Calculated properties

RPBE//rev-vdW-DF2 run on HCOOH* → COOH* + H* on ethylbenzene-precovered Ru(10-15) (1.8 molecules/nm²), 1.69 nm² cell, PhEt: ethylbenzene (remark: the clean surface was searched harder than the layer; the saddle is mainly another motion than the bond's breaking; the clean surface's cell may differ in width; the clean surface's value is doubtful; the top lies below the separated reactants or products) finished: coverage-induced shift of the transition-state energy from its clean-surface value, both relative to the gas phase = -0.13 eV
rev-vdW-DF2//r2SCAN+rVV10 run on CH4/GaP(110) adsorption system with a bare substrate, non-dissociative adsorption, θ = 0.80 nm⁻² (remark: the same calculation in r2SCAN+rVV10 missed its lab check) finished: ΔE_ads (negative means binding) = -0.15 eV